The N$_{O}$–P$_{Si}$ pair in zircon (ZrSiO$_{4}$) (most stable geometry for each charge state) was studied in DD-r2SCAN (remark: not checked against measurements), where its lowest principal value of the force dipole tensor at defect charge q = 0 (positive when it dilates the crystal) equals -4.1 eV, its P$_{2}$ (q = 0), elastic dipole tensor eigenvalue with P$_{1}$ ≤ P$_{2}$ ≤ P$_{3}$ (positive for expansion) equals 0.3 eV and its highest principal component of the elastic dipole tensor, P$_{max}$ (charge state 0, positive for expansion of the host) equals 0.5 eV.

the reaction SiH3Br* → SiH3* + Br* on Sc/Si-terminated ScSi(010) (axes c < a < b) was studied in RPBE//rev-vdW-DF2 (remark: not checked against measurements), where its Δ$_{r}$E for separately adsorbed species equals -1.40 eV.